Calculated properties

The reaction [CO2]H* + RuO4 → [CO2]ORuO2(OH)* at a full inhibitor layer of HCOOH (bound by HCOOH → CHO2* + ½ H2; 5.6 per nm²) on clean TiN(100) surface (1.78 nm² cell) was studied in r2SCAN+rVV10 (remark: not checked against measurements; its electronic state is in doubt), where its saddle-point energy relative to the isolated reactants equals -0.52 eV and its ΔE_r for forming the adsorbed products from the non-interacting reactants equals -2.47 eV.

Within PBE0-D3(BJ) on r2SCAN+rVV10 geometries, the reaction Si-O + H2S → Si-SH + H-O of one molecule with one Si-O bond in OSG (SiCOH) with two methyl groups per three Si atoms (modeled as Si27C18O45H54) (at one 1.62 Å bond picked as typical, with the attacked Si bonded to 4 O, and the leaving O to 2 Si at an angle of 139° to the bond) (remark: barely checked against measurements; the glass is a bond-switching model; probably about 0.2 eV too low, to judge by coupled cluster on molecules) is found to have a transition-state energy relative to the gas-phase molecule and pristine glass of 1.81 eV and a barrier height from the molecule's lowest-energy configuration adjacent to the bond of 2.23 eV.

Within r2SCAN+rVV10, the reaction RuO4 → RuO3* + O* at a full inhibitor layer of hexafluoroacetylacetone (enol) (bound by Hhfac → C5HO2F6* + ½ H2; 2.7 per nm²), less one molecule per cell, on bare Cu(111) slab (1.48 nm² cell) (remark: not checked against measurements; an unconfirmed saddle; the inhibitors move aside, over an unknown barrier) is found to have a saddle-point energy relative to the isolated reactants of -3.07 eV, an activation energy from the adsorbed state of 0.69 eV and a change in transition-state energy due to the inhibitor (inhibited − uninhibited, most favorable site on each) of -0.26 eV.

The reaction [C6H5S]* + MoO2Cl2 → Cl* + [C6H5S]MoO2Cl at a full inhibitor layer of benzenethiol (bound by PhSH + NH2* → C6H5S* + NH3; 3.4 per nm²), less one molecule per cell, on amorphous Si3N4, surface groups: 4.3 NH2/nm² + 4.3 NH/nm² (1.16 nm² cell) was studied in ωB97M-V//r2SCAN+rVV10 (remark: not checked against measurements; its edge-sharing tetrahedra may be unusually reactive; one patch of a glass that a learned potential made; the slab has a lower form), where its saddle-point energy relative to the isolated reactants equals 1.22 eV, its activation energy from the adsorbed state equals 2.22 eV, its ΔE_r for forming the adsorbed products from the non-interacting reactants equals -0.72 eV and its ΔE_r for non-interacting reactants going to non-interacting products equals 0.24 eV.

The reaction Ru(EtCp)2 → C14H17Ru* + H* (by C-H scission; Ru(EtCp)2 = bis(ethylcyclopentadienyl)ruthenium) at a full inhibitor layer of pentanenitrile (bound by BuCN → C5H8N* + ½ H2; 2.5 per nm²) on bare Ru(0001) slab (1.57 nm² cell) was studied in optB88-vdW//r2SCAN+rVV10 (remark: not checked against measurements; an unconfirmed saddle), where its saddle-point energy relative to the isolated reactants equals 0.06 eV, its activation energy from the adsorbed state equals 1.13 eV and its change in transition-state energy due to the inhibitor (inhibited − uninhibited, most favorable site on each) equals 1.74 eV.

The reaction Hf(NMe2)4 → HfC8H24N4(H)* (in which the surface's O-H bond parts, with what it took from the surface in brackets; Hf(NMe2)4 = tetrakis(dimethylamido)hafnium) at a full inhibitor layer of butylamine (bound by BuNH2 + OH* → C4H10N* + H2O; 4.2 per nm²) on amorphous HfO2 surface with an OH density of 6.7 nm⁻² (1.19 nm² cell) was studied in ωB97M-V//r2SCAN+rVV10 (remark: not checked against measurements; an unconfirmed saddle; one patch of a glass that a learned potential made), where its saddle-point energy relative to the isolated reactants equals 0.06 eV, its activation energy from the adsorbed state equals 0.91 eV and its change in transition-state energy due to the inhibitor (inhibited − uninhibited, most favorable site on each) equals 2.71 eV.

The reaction MoO2Cl2 → MoO2Cl* + Cl* at a full inhibitor layer of N,N-dimethylaniline (bound by PhNMe2 → C8H10N* + ½ H2; 2.0 per nm²), less one molecule per cell, on bare Mo(110) slab (1.54 nm² cell) was studied in optB88-vdW//r2SCAN+rVV10 (remark: not checked against measurements; a lower path may exist; its electronic state is in doubt; the top may be a constrained point on the way into the layer), where its saddle-point energy relative to the isolated reactants equals -0.93 eV.

The reaction O-H* + HfCp(OMe)3 → O-Hf(C5H5)(OMe)2* + MeOH (HfCp(OMe)3 = (cyclopentadienyl)trimethoxohafnium) on hydroxylated ZrO2(-111) in the monoclinic phase, with 4.5 bridging OH/nm² (1.33 nm² cell) was studied in ωB97M-V//r2SCAN+rVV10 (remark: r2SCAN+rVV10 missed its lab check on barriers; a lower path may exist), where its saddle-point energy relative to the isolated reactants equals -2.54 eV.

The reaction MoO2Cl2 → MoO2Cl* + Cl* at a full inhibitor layer of dichlorodimethylsilane (bound by SiMe2Cl2 → SiC2H6* + 2 Cl*; 2.0 per nm²) on bare W(110) (1.48 nm² cell) was studied in rev-vdW-DF2//r2SCAN+rVV10 (remark: not checked against measurements; the inhibitors move aside, over an unknown barrier), where its saddle-point energy relative to the isolated reactants equals -2.63 eV, its activation energy from the adsorbed state equals 0.05 eV and its ΔE_r for forming the adsorbed products from the non-interacting reactants equals -3.30 eV.

Within r2SCAN+rVV10, the reaction C6H11O* + H2O → C6H12O + OH* at a full inhibitor layer of 3-hexyne (bound by hexyne + H* → C6H11*; 2.8 per nm²) on model native oxide of Cu: Cu2O(100), bridging OH coverage 5.6 per nm² (1.43 nm² cell) (remark: this method missed its lab check on layers' densities and losses; the reference surface relaxed to a lower form) is found to have a saddle-point energy relative to the isolated reactants of 0.27 eV, a ΔE_r for forming the adsorbed products from the non-interacting reactants of 0.11 eV, a ΔE_r for non-interacting reactants going to non-interacting products of 0.49 eV and a by-product desorption energy of 0.37 eV.

The reaction [C4H9S]* + Hf(NMe2)4 → NMe2* + [C4H9S]Hf(NMe2)3 (Hf(NMe2)4 = tetrakis(dimethylamido)hafnium) at a full inhibitor layer of butanethiol (bound by BuSH → C4H9S* + H*; 0.7 per nm²) on dried amorphous SiO2, with strained, exposed Si and 1.4 free OH per nm² (1.45 nm² cell) was studied in ωB97M-V//r2SCAN+rVV10 (remark: not checked against measurements; an unconfirmed saddle; one patch of a glass that a learned potential made; the slab has a lower form), where its saddle-point energy relative to the isolated reactants equals -0.48 eV and its activation energy from the adsorbed state equals 1.79 eV.

The reaction Si-O + HF → Si-F + H-O of one molecule with one Si-O bond in Si4O5N2 glass (at one 1.64 Å bond picked for a low transition state, with the attacked Si bonded to 3 O and 1 N, and the leaving O to 2 Si at an angle of 125° to the bond) was studied in r2SCAN on r2SCAN+rVV10 geometries (remark: barely checked against measurements; a learned potential made the glass; probably about 0.2 eV too low, to judge by coupled cluster on molecules; the attacked bond doesn't fully break), where its transition-state energy relative to the gas-phase molecule and pristine glass equals 0.41 eV and its barrier height from the molecule's lowest-energy configuration adjacent to the bond equals 0.57 eV.

Within HSE06-D3(BJ)//r2SCAN+rVV10, the reaction O-H* + MoO2Cl2 → O-MoO2Cl* + HCl at a full inhibitor layer of CF3COOH (bound by CF3COOH + OH* → C2O2F3* + H2O; 3.6 per nm²) on amorphous Al2O3 surface with an OH density of 7.2 nm⁻² (1.11 nm² cell) (remark: not checked against measurements; an unconfirmed saddle; one patch of a glass that a learned potential made; the slab has a lower form) is found to have a saddle-point energy relative to the isolated reactants of 0.82 eV and an activation energy from the adsorbed state of 1.53 eV.

Within rev-vdW-DF2 on r2SCAN+rVV10 geometries, the reaction Si-O + H2 → Si-H + H-O of one molecule with one Si-O bond in phosphosilicate glass with one P to eight Si (modelled as Si32P4O74) (mean over 3 typical bonds) (remark: barely checked against measurements; the glass is a bond-switching model; probably about 0.2 eV too low, to judge by coupled cluster on molecules) is found to have a transition-state energy relative to the gas-phase molecule and pristine glass of 2.59 eV and a barrier height from the molecule's lowest-energy configuration adjacent to the bond of 2.57 eV.

The reaction Si-O + HF → Si-F + H-O of one molecule with one Si-O bond in amorphous SiOCN with 11% H (modelled as Si40O40N18C10H14) (lowest found in a search over such bonds) was studied in r2SCAN+rVV10 (remark: barely checked against measurements; the glass is a bond-switching model; probably about 0.2 eV too low, to judge by coupled cluster on molecules), where its transition-state energy relative to the gas-phase molecule and pristine glass equals 0.09 eV.

Within r2SCAN on r2SCAN+rVV10 geometries, the reaction Si-N + HF → Si-F + H-N of one molecule with one Si-N bond in silicon-rich amorphous SiN:H network in which H makes up 13% of the atoms (Si52N56H16 cell) (at one 1.75 Å bond picked for a low transition state, with the attacked Si bonded to 3 N and 1 Si, and the leaving N to 3 Si at angles of 113° and 116° to the bond) (remark: barely checked against measurements; the glass is a bond-switching model; probably about 0.2 eV too low, to judge by coupled cluster on molecules; the attacked bond doesn't fully break) is found to have a transition-state energy relative to the gas-phase molecule and pristine glass of -0.19 eV and a barrier height from the molecule's lowest-energy configuration adjacent to the bond of 0.43 eV.